Task: estimate the r2SCAN meta-GGA result for Co3Pd [P63/mmc].
Answer: net magnetic moment 1.50 μB per atom

Task: estimate the r2SCAN+U result for Ba7Ca2Mn3Nb2O20 [R-3m].
Answer: net magnetic moment 0.00 μB per atom

Q: What does r2SCAN+rVV10 give for PdGeTe4 [P2/m]?
A: The net magnetic moment is 0.00 μB per atom.

Q: What does r2SCAN+rVV10 give for C64 O64 Ru15 Zn1 [#12]?
A: The net magnetic moment is 0.00 μB per atom.

Task: estimate the r2SCAN meta-GGA result for Pr1 Zn11 [#141] (remark: 4f moments left out).
Answer: net magnetic moment 0.00 μB per atom

Q: What does r2SCAN meta-GGA give for Nd1 O3 Sc1 [#62] (remark: 4f moments left out)?
A: The net magnetic moment is 0.00 μB per atom.

Q: What does r2SCAN+rVV10 give for Ac4 Ge1 Te3 [#65]?
A: The net magnetic moment is 0.00 μB per atom.

Q: What does r2SCAN+U give for O6 Ti2 W1 [#14] (remark: the magnetic order is undecided)?
A: The net magnetic moment is 0.22 μB per atom.